Calculated properties

Compound, System, Theory, Remark, Result
5-layer stack of WS2 in AbA BcB CaC BcB CaC stacking, "sites labeled bottom to top, uppercase for anions and lowercase for cations", optB86b-vdW, not checked against measurements, average electrostatic potential at the atoms of layer 2 relative to those of layer 1 (layers numbered from the bottom) -49.6 mV; average electrostatic potential at the atoms of layer 3 relative to those of layer 2 (layers numbered from the bottom) -56.8 mV; average electrostatic potential at the atoms of layer 4 relative to those of layer 3 (layers numbered from the bottom) 56.2 mV; average electrostatic potential at the atoms of layer 5 relative to those of layer 4 (layers numbered from the bottom) -63.9 mV
a 4-layer stack of WSe2 in AbA BcB CbC AcA stacking, "sites lettered from the bottom, anions in capitals", HSE06 on r2SCAN+rVV10 geometries, not checked against measurements, average electrostatic potential at the atoms of layer 2 relative to those of layer 1 (layers numbered from the bottom) -36.7 mV; average electrostatic potential at the atoms of layer 3 relative to those of layer 2 (layers numbered from the bottom) 0.0 mV; average electrostatic potential at the atoms of layer 4 relative to those of layer 3 (layers numbered from the bottom) 36.7 mV
5-layer stack of GaS in AbbA BccB CaaC AbbA BccB stacking, "sites labeled bottom to top, uppercase for anions and lowercase for cations", rev-vdW-DF2 with spin-orbit coupling, not checked against measurements, average electrostatic potential at the atoms of layer 2 relative to those of layer 1 (layers numbered from the bottom) -9.8 mV; average electrostatic potential at the atoms of layer 3 relative to those of layer 2 (layers numbered from the bottom) -16.1 mV; average electrostatic potential at the atoms of layer 4 relative to those of layer 3 (layers numbered from the bottom) -15.9 mV; average electrostatic potential at the atoms of layer 5 relative to those of layer 4 (layers numbered from the bottom) -22.6 mV
3-layer stack of α-In2Se3 (fourfold side down) in AbBcA BcCaB CaAbC stacking, "sites labeled bottom to top, uppercase for anions and lowercase for cations", r2SCAN+rVV10, "not checked against measurements; rough, as the gap is nearly or fully closed", average electrostatic potential at the atoms of layer 2 relative to those of layer 1 (layers numbered from the bottom) -861.8 mV; areal density of electrons transferred upward from layer 1 to layer 2 -11.37 ×10¹² cm⁻²; average electrostatic potential at the atoms of layer 3 relative to those of layer 2 (layers numbered from the bottom) -840.3 mV; areal density of electrons transferred upward from layer 2 to layer 3 -12.06 ×10¹² cm⁻²
"MoSe2 (6 ML, layer sequence AbA BcB AbA BcB AbA BcB)", "sites labeled bottom to top, uppercase for anions and lowercase for cations", optB86b-vdW, not checked against measurements, average electrostatic potential at the atoms of layer 2 relative to those of layer 1 (layers numbered from the bottom) -39.5 mV; average electrostatic potential at the atoms of layer 3 relative to those of layer 2 (layers numbered from the bottom) 47.8 mV; average electrostatic potential at the atoms of layer 4 relative to those of layer 3 (layers numbered from the bottom) -47.8 mV; average electrostatic potential at the atoms of layer 5 relative to those of layer 4 (layers numbered from the bottom) 47.8 mV; average electrostatic potential at the atoms of layer 6 relative to those of layer 5 (layers numbered from the bottom) -58.3 mV
a 5-layer stack of BN in Ab Ca Ab Bc Ca stacking, "sites lettered from the bottom, anions in capitals", rev-vdW-DF2 with spin-orbit coupling, not checked against measurements, average electrostatic potential at the atoms of layer 2 relative to those of layer 1 (layers numbered from the bottom) -102.9 mV; average electrostatic potential at the atoms of layer 3 relative to those of layer 2 (layers numbered from the bottom) 137.7 mV; average electrostatic potential at the atoms of layer 4 relative to those of layer 3 (layers numbered from the bottom) 140.2 mV; average electrostatic potential at the atoms of layer 5 relative to those of layer 4 (layers numbered from the bottom) 108.1 mV
4-layer MoS2 with AbA BcB CaC AcA stacking, "sites labeled bottom to top, uppercase for anions and lowercase for cations", optB86b-vdW, not checked against measurements, average electrostatic potential at the atoms of layer 2 relative to those of layer 1 (layers numbered from the bottom) -50.3 mV; average electrostatic potential at the atoms of layer 3 relative to those of layer 2 (layers numbered from the bottom) -59.5 mV; average electrostatic potential at the atoms of layer 4 relative to those of layer 3 (layers numbered from the bottom) -9.2 mV
3-layer stack of InSe in AbbA BccB CbbC stacking, "sites labeled bottom to top, uppercase for anions and lowercase for cations", optB86b-vdW, not checked against measurements, average electrostatic potential at the atoms of layer 2 relative to those of layer 1 (layers numbered from the bottom) 6.3 mV; average electrostatic potential at the atoms of layer 3 relative to those of layer 2 (layers numbered from the bottom) -16.5 mV
"stack of α-In2Se3-type Ga2Se3 (fourfold side up), α-In2Se3-type Ga2Se3 (fourfold side up) and α-In2Se3-type Ga2Se3 (fourfold side down) (bottom to top) in AcBbA BaCcB CaAbC stacking", "sites labeled bottom to top, uppercase for anions and lowercase for cations", HSE06 on r2SCAN+rVV10 geometries, not checked against measurements, average electrostatic potential at the atoms of layer 2 relative to those of layer 1 (layers numbered from the bottom) 1295.5 mV; average electrostatic potential at the atoms of layer 3 relative to those of layer 2 (layers numbered from the bottom) -17.4 mV
5-layer stack of H-MoTe2 in AbA CaC AbA CaC AbA stacking, "sites labeled bottom to top, uppercase for anions and lowercase for cations", rev-vdW-DF2, not checked against measurements, average electrostatic potential at the atoms of layer 2 relative to those of layer 1 (layers numbered from the bottom) 62.7 mV; average electrostatic potential at the atoms of layer 3 relative to those of layer 2 (layers numbered from the bottom) -51.2 mV; average electrostatic potential at the atoms of layer 4 relative to those of layer 3 (layers numbered from the bottom) 51.2 mV; average electrostatic potential at the atoms of layer 5 relative to those of layer 4 (layers numbered from the bottom) -62.7 mV
4-layer stack of GaSe in AbbA BccB CaaC AbbA stacking, "sites labeled bottom to top, uppercase for anions and lowercase for cations", rev-vdW-DF2, not checked against measurements, average electrostatic potential at the atoms of layer 2 relative to those of layer 1 (layers numbered from the bottom) -12.1 mV; average electrostatic potential at the atoms of layer 3 relative to those of layer 2 (layers numbered from the bottom) -23.7 mV; average electrostatic potential at the atoms of layer 4 relative to those of layer 3 (layers numbered from the bottom) -36.6 mV